DFT results

Compound	Symmetry	Case	Method	Remark	Result
O9Si3SnSr	P-6c2, #188	-	DFT (r2SCAN)	-	vibrational free energy (50 K) 89 meV/atom; vibrational free energy (100 K) 88 meV/atom; vibrational free energy (200 K) 80 meV/atom; vibrational free energy (298 K) 66 meV/atom; vibrational free energy (600 K) -8 meV/atom; vibrational free energy (1000 K) -158 meV/atom
Zn5TeSe4	R3m	-	DFT (r2SCAN)	signs depend on the cell's orientation	electrons' part of the Pockels coefficient (r33) -3.14 pm/V; electrons' part of the Pockels coefficient (r22) 2.05 pm/V; electrons' part of the Pockels coefficient (r13) 1.33 pm/V; electrons' part of the Pockels coefficient (r51) 1.33 pm/V
KS2Sc	R-3m, #166	at 300 K	DFT (r2SCAN)	-	cubic forces at classical thermal displacements percent of harmonic 19; four phonon percent of heat carrying phonons scattering 9; tunnelling percent of conductivity 2
MgZnSe2	P-4m2	-	r2SCAN+rVV10	-	mean on site force constant (Mg) 106 N/m; mean on site force constant (Zn) 94 N/m; mean on site force constant (Se) 127 N/m
ordered Mg0.5Hg0.5S	P3m1, #156	-	r2SCAN+SOC	The undoped crystal's own electrons and holes change the coefficient by 10 μV/K or more up to 10¹⁸ per cm³ at 900 K, and the second set's often at heavier doping and lower temperature too. Those values hang on the gap, and on giving electrons and holes the same relaxation time. r2SCAN usually makes a gap too narrow. HSE06 gives these bands a gap of 1.72 eV	undoped carriers of each sign (600 K) 5.2e+14 per cm³; undoped carriers of each sign (900 K) 4e+16 per cm³
O6SbTiY	P-31c, #163	at 300 K	DFT (r2SCAN)	-	lattice thermal conductivity 8.1 W/(m K); isotopically pure lattice thermal conductivity 8.1 W/(m K); lattice thermal conductivity in 100 nm grains 5.3 W/(m K); lattice thermal diffusivity 3.3 mm²/s; isochoric heat capacity 2.47 MJ/(m³ K); heat capacity weighted anharmonic linewidth percent of frequency 1.7
CdAs2	I4122	-	r2SCAN and r2SCAN+rVV10	-	refractive indices for light polarised (across c) 3.416; refractive indices for light polarised (along c) 3.744
Gd2MoO6	I41/acd, #142	at 300 K	DFT (r2SCAN)	-	lattice thermal conductivity 2.8 W/(m K); isotopically pure lattice thermal conductivity 2.8 W/(m K); lattice thermal conductivity in 100 nm grains 2.5 W/(m K); lattice thermal diffusivity 1.2 mm²/s; isochoric heat capacity 2.40 MJ/(m³ K); heat capacity weighted anharmonic linewidth percent of frequency 3.4